Computed values

Crystal  System  Theory  Remark  Result
free pair of neutral ruthenium atoms  energy: CM frame, scattering: classical, potential: repulsive part, state: lowest found  scalar-relativistic LDA  not checked against measurements  momentum transfer cross-section σmt at a collision energy of 100 eV 4.36 Å²; momentum transfer cross-section σmt at a collision energy of 300 eV 2.98 Å²; momentum transfer cross-section σmt at a collision energy of 1000 eV 1.78 Å²; momentum transfer cross-section σmt at a collision energy of 3000 eV 0.965 Å²
single gas-phase pair of neutral Sc and W atoms  energy: CM frame, scattering: classical, potential: repulsive part, state: lowest found  scalar-relativistic CCSD(T)  not checked against measurements; less sure, as one determinant describes the pair poorly  momentum transfer cross-section σmt at a collision energy of 100 eV 4.06 Å²; momentum transfer cross-section σmt at a collision energy of 300 eV 2.61 Å²; momentum transfer cross-section σmt at a collision energy of 1000 eV 1.47 Å²; momentum transfer cross-section σmt at a collision energy of 3000 eV 0.779 Å²
single gas-phase pair of neutral F and Ca atoms  energy: CM frame, scattering: classical, potential: repulsive part, state: lowest found  scalar-relativistic PBE0  not checked against measurements  momentum transfer cross-section σmt at a collision energy of 100 eV 2.21 Å²; momentum transfer cross-section σmt at a collision energy of 300 eV 1.28 Å²; momentum transfer cross-section σmt at a collision energy of 1000 eV 0.606 Å²; momentum transfer cross-section σmt at a collision energy of 3000 eV 0.243 Å²
an isolated pair of neutral Ni and Cd atoms  lowest electronic state found, classical scattering by the repulsive part of the potential, by centre-of-mass energy  scalar-relativistic r2SCAN  not checked against measurements  momentum transfer cross-section σmt at a collision energy of 100 eV 4.28 Å²; momentum transfer cross-section σmt at a collision energy of 300 eV 2.68 Å²; momentum transfer cross-section σmt at a collision energy of 1000 eV 1.45 Å²; momentum transfer cross-section σmt at a collision energy of 3000 eV 0.784 Å²
single gas-phase pair of neutral Cu and Os atoms  energy: CM frame, scattering: classical, potential: repulsive part, state: lowest found  scalar-relativistic r2SCAN  not checked against measurements  momentum transfer cross-section σmt at a collision energy of 100 eV 4.22 Å²; momentum transfer cross-section σmt at a collision energy of 300 eV 2.75 Å²; momentum transfer cross-section σmt at a collision energy of 1000 eV 1.60 Å²; momentum transfer cross-section σmt at a collision energy of 3000 eV 0.908 Å²
single gas-phase pair of neutral Cl and Mo atoms  energy: CM frame, scattering: classical, potential: repulsive part, state: lowest found  scalar-relativistic LDA  not checked against measurements  momentum transfer cross-section σmt at a collision energy of 100 eV 3.85 Å²; momentum transfer cross-section σmt at a collision energy of 300 eV 2.38 Å²; momentum transfer cross-section σmt at a collision energy of 1000 eV 1.21 Å²; momentum transfer cross-section σmt at a collision energy of 3000 eV 0.585 Å²
single gas-phase pair of neutral Ge and Ta atoms  energy: CM frame, scattering: classical, potential: repulsive part, state: lowest found  scalar-relativistic r2SCAN  not checked against measurements  momentum transfer cross-section σmt at a collision energy of 100 eV 4.54 Å²; momentum transfer cross-section σmt at a collision energy of 300 eV 2.92 Å²; momentum transfer cross-section σmt at a collision energy of 1000 eV 1.66 Å²; momentum transfer cross-section σmt at a collision energy of 3000 eV 0.933 Å²
single gas-phase pair of neutral Ba and La atoms  energy: CM frame, scattering: classical, potential: repulsive part, state: lowest found  scalar-relativistic CCSD(T)  not checked against measurements  momentum transfer cross-section σmt at a collision energy of 100 eV 6.89 Å²; momentum transfer cross-section σmt at a collision energy of 300 eV 4.18 Å²
single gas-phase pair of neutral V and Zr atoms  energy: CM frame, scattering: classical, potential: repulsive part, state: lowest found  scalar-relativistic LDA  not checked against measurements  momentum transfer cross-section σmt at a collision energy of 100 eV 3.65 Å²; momentum transfer cross-section σmt at a collision energy of 300 eV 2.37 Å²; momentum transfer cross-section σmt at a collision energy of 1000 eV 1.31 Å²; momentum transfer cross-section σmt at a collision energy of 3000 eV 0.657 Å²
single gas-phase pair of neutral Mg and Sn atoms  energy: CM frame, scattering: classical, potential: repulsive part, state: lowest found  scalar-relativistic Hartree-Fock  not checked against measurements  momentum transfer cross-section σmt at a collision energy of 100 eV 3.80 Å²; momentum transfer cross-section σmt at a collision energy of 300 eV 2.28 Å²; momentum transfer cross-section σmt at a collision energy of 1000 eV 1.12 Å²; momentum transfer cross-section σmt at a collision energy of 3000 eV 0.531 Å²
single gas-phase pair of neutral Mn and Tl atoms  energy: CM frame, scattering: classical, potential: repulsive part, state: lowest found  scalar-relativistic r2SCAN  not checked against measurements  momentum transfer cross-section σmt at a collision energy of 100 eV 4.80 Å²; momentum transfer cross-section σmt at a collision energy of 300 eV 2.96 Å²; momentum transfer cross-section σmt at a collision energy of 1000 eV 1.63 Å²; momentum transfer cross-section σmt at a collision energy of 3000 eV 0.898 Å²
single gas-phase pair of neutral Ni and Te atoms  energy: CM frame, scattering: classical, potential: repulsive part, state: lowest found  scalar-relativistic r2SCAN  not checked against measurements  momentum transfer cross-section σmt at a collision energy of 100 eV 4.31 Å²; momentum transfer cross-section σmt at a collision energy of 300 eV 2.79 Å²; momentum transfer cross-section σmt at a collision energy of 1000 eV 1.53 Å²; momentum transfer cross-section σmt at a collision energy of 3000 eV 0.811 Å²
single gas-phase pair of neutral Ti and Nb atoms  energy: CM frame, scattering: classical, potential: repulsive part, state: lowest found  scalar-relativistic LDA  not checked against measurements  momentum transfer cross-section σmt at a collision energy of 100 eV 3.66 Å²; momentum transfer cross-section σmt at a collision energy of 300 eV 2.37 Å²; momentum transfer cross-section σmt at a collision energy of 1000 eV 1.31 Å²; momentum transfer cross-section σmt at a collision energy of 3000 eV 0.654 Å²
single gas-phase pair of neutral Na and Co atoms  energy: CM frame, scattering: classical, potential: repulsive part, state: lowest found  scalar-relativistic LDA  not checked against measurements  momentum transfer cross-section σmt at a collision energy of 100 eV 2.62 Å²; momentum transfer cross-section σmt at a collision energy of 300 eV 1.50 Å²; momentum transfer cross-section σmt at a collision energy of 1000 eV 0.710 Å²; momentum transfer cross-section σmt at a collision energy of 3000 eV 0.330 Å²
single gas-phase pair of neutral Zn and Hg atoms  energy: CM frame, scattering: classical, potential: repulsive part, state: lowest found  scalar-relativistic PBE0  not checked against measurements  momentum transfer cross-section σmt at a collision energy of 100 eV 4.79 Å²; momentum transfer cross-section σmt at a collision energy of 300 eV 3.07 Å²; momentum transfer cross-section σmt at a collision energy of 1000 eV 1.71 Å²; momentum transfer cross-section σmt at a collision energy of 3000 eV 0.956 Å²
single gas-phase pair of neutral Ir and Tl atoms  energy: CM frame, scattering: classical, potential: repulsive part, state: lowest found  scalar-relativistic PBE0  not checked against measurements  momentum transfer cross-section σmt at a collision energy of 100 eV 5.94 Å²; momentum transfer cross-section σmt at a collision energy of 300 eV 3.96 Å²; momentum transfer cross-section σmt at a collision energy of 1000 eV 2.34 Å²; momentum transfer cross-section σmt at a collision energy of 3000 eV 1.36 Å²
an isolated pair of neutral Rb and Te atoms  lowest electronic state found, classical scattering by the repulsive part of the potential, by centre-of-mass energy  scalar-relativistic LDA  not checked against measurements  momentum transfer cross-section σmt at a collision energy of 100 eV 5.55 Å²; momentum transfer cross-section σmt at a collision energy of 300 eV 3.39 Å²; momentum transfer cross-section σmt at a collision energy of 1000 eV 1.85 Å²; momentum transfer cross-section σmt at a collision energy of 3000 eV 0.969 Å²
single gas-phase pair of neutral N and Tl atoms  energy: CM frame, scattering: classical, potential: repulsive part, state: lowest found  scalar-relativistic CCSD(T)  not checked against measurements  momentum transfer cross-section σmt at a collision energy of 100 eV 3.07 Å²; momentum transfer cross-section σmt at a collision energy of 300 eV 1.84 Å²; momentum transfer cross-section σmt at a collision energy of 1000 eV 0.942 Å²; momentum transfer cross-section σmt at a collision energy of 3000 eV 0.447 Å²
single gas-phase pair of neutral Cd and Cs atoms  energy: CM frame, scattering: classical, potential: repulsive part, state: lowest found  scalar-relativistic Hartree-Fock  not checked against measurements  momentum transfer cross-section σmt at a collision energy of 100 eV 5.81 Å²; momentum transfer cross-section σmt at a collision energy of 300 eV 3.69 Å²; momentum transfer cross-section σmt at a collision energy of 1000 eV 2.11 Å²; momentum transfer cross-section σmt at a collision energy of 3000 eV 1.13 Å²
an isolated pair of neutral Mg and Br atoms  lowest electronic state found, classical scattering by the repulsive part of the potential, by centre-of-mass energy  scalar-relativistic CCSD(T)  not checked against measurements  momentum transfer cross-section σmt at a collision energy of 100 eV 3.35 Å²
single gas-phase pair of neutral Zn and Kr atoms  energy: CM frame, scattering: classical, potential: repulsive part, state: lowest found  scalar-relativistic ωB97M-V  not checked against measurements  momentum transfer cross-section σmt at a collision energy of 100 eV 3.98 Å²; momentum transfer cross-section σmt at a collision energy of 300 eV 2.44 Å²; momentum transfer cross-section σmt at a collision energy of 1000 eV 1.37 Å²; momentum transfer cross-section σmt at a collision energy of 3000 eV 0.708 Å²
single gas-phase pair of neutral V and Ag atoms  energy: CM frame, scattering: classical, potential: repulsive part, state: lowest found  scalar-relativistic CCSD(T)  not checked against measurements; less sure, as one determinant describes the pair poorly  momentum transfer cross-section σmt at a collision energy of 100 eV 4.03 Å²; momentum transfer cross-section σmt at a collision energy of 300 eV 2.50 Å²; momentum transfer cross-section σmt at a collision energy of 1000 eV 1.38 Å²; momentum transfer cross-section σmt at a collision energy of 3000 eV 0.722 Å²
single gas-phase pair of neutral Be and Y atoms  energy: CM frame, scattering: classical, potential: repulsive part, state: lowest found  scalar-relativistic ωB97M-V  not checked against measurements  momentum transfer cross-section σmt at a collision energy of 100 eV 2.35 Å²; momentum transfer cross-section σmt at a collision energy of 300 eV 1.22 Å²; momentum transfer cross-section σmt at a collision energy of 1000 eV 0.522 Å²; momentum transfer cross-section σmt at a collision energy of 3000 eV 0.204 Å²
single gas-phase pair of neutral Os and Au atoms  energy: CM frame, scattering: classical, potential: repulsive part, state: lowest found  scalar-relativistic LDA  not checked against measurements  momentum transfer cross-section σmt at a collision energy of 100 eV 5.47 Å²; momentum transfer cross-section σmt at a collision energy of 300 eV 3.71 Å²; momentum transfer cross-section σmt at a collision energy of 1000 eV 2.25 Å²; momentum transfer cross-section σmt at a collision energy of 3000 eV 1.33 Å²
single gas-phase pair of neutral Ru and Pd atoms  energy: CM frame, scattering: classical, potential: repulsive part, state: lowest found  scalar-relativistic CCSD(T)  not checked against measurements; less sure, as one determinant describes the pair poorly  momentum transfer cross-section σmt at a collision energy of 100 eV 4.64 Å²; momentum transfer cross-section σmt at a collision energy of 300 eV 3.06 Å²; momentum transfer cross-section σmt at a collision energy of 1000 eV 1.81 Å²; momentum transfer cross-section σmt at a collision energy of 3000 eV 0.994 Å²
single gas-phase pair of neutral K and Cu atoms  energy: CM frame, scattering: classical, potential: repulsive part, state: lowest found  scalar-relativistic LDA  not checked against measurements  momentum transfer cross-section σmt at a collision energy of 100 eV 3.15 Å²; momentum transfer cross-section σmt at a collision energy of 300 eV 1.87 Å²; momentum transfer cross-section σmt at a collision energy of 1000 eV 1.00 Å²; momentum transfer cross-section σmt at a collision energy of 3000 eV 0.490 Å²
single gas-phase pair of neutral Y and Sb atoms  energy: CM frame, scattering: classical, potential: repulsive part, state: lowest found  scalar-relativistic PBE0  not checked against measurements  momentum transfer cross-section σmt at a collision energy of 100 eV 5.53 Å²; momentum transfer cross-section σmt at a collision energy of 300 eV 3.40 Å²; momentum transfer cross-section σmt at a collision energy of 1000 eV 1.86 Å²; momentum transfer cross-section σmt at a collision energy of 3000 eV 0.992 Å²
single gas-phase pair of neutral Mg and Si atoms  energy: CM frame, scattering: classical, potential: repulsive part, state: lowest found  scalar-relativistic ωB97M-V  not checked against measurements  momentum transfer cross-section σmt at a collision energy of 100 eV 2.55 Å²; momentum transfer cross-section σmt at a collision energy of 300 eV 1.38 Å²; momentum transfer cross-section σmt at a collision energy of 1000 eV 0.604 Å²; momentum transfer cross-section σmt at a collision energy of 3000 eV 0.238 Å²
single gas-phase pair of neutral Cs and Lu atoms  energy: CM frame, scattering: classical, potential: repulsive part, state: lowest found  scalar-relativistic ωB97M-V  not checked against measurements  momentum transfer cross-section σmt at a collision energy of 100 eV 6.00 Å²; momentum transfer cross-section σmt at a collision energy of 300 eV 3.74 Å²; momentum transfer cross-section σmt at a collision energy of 1000 eV 2.09 Å²; momentum transfer cross-section σmt at a collision energy of 3000 eV 1.18 Å²
single gas-phase pair of neutral Sc and Y atoms  energy: CM frame, scattering: classical, potential: repulsive part, state: lowest found  scalar-relativistic MP2  not checked against measurements  momentum transfer cross-section σmt at a collision energy of 100 eV 4.15 Å²; momentum transfer cross-section σmt at a collision energy of 300 eV 2.51 Å²; momentum transfer cross-section σmt at a collision energy of 1000 eV 1.29 Å²
single gas-phase pair of neutral Ti and Fe atoms  energy: CM frame, scattering: classical, potential: repulsive part, state: lowest found  scalar-relativistic MP2  not checked against measurements; less sure, as one determinant describes the pair poorly; far from CCSD(T), as second order isn't enough  momentum transfer cross-section σmt at a collision energy of 100 eV 2.73 Å²; momentum transfer cross-section σmt at a collision energy of 300 eV 1.76 Å²; momentum transfer cross-section σmt at a collision energy of 1000 eV 0.990 Å²; momentum transfer cross-section σmt at a collision energy of 3000 eV 0.499 Å²
single gas-phase pair of neutral S and Cl atoms  energy: CM frame, scattering: classical, potential: repulsive part, state: lowest found  scalar-relativistic Hartree-Fock  not checked against measurements  momentum transfer cross-section σmt at a collision energy of 100 eV 3.32 Å²; momentum transfer cross-section σmt at a collision energy of 300 eV 1.86 Å²; momentum transfer cross-section σmt at a collision energy of 1000 eV 0.804 Å²; momentum transfer cross-section σmt at a collision energy of 3000 eV 0.343 Å²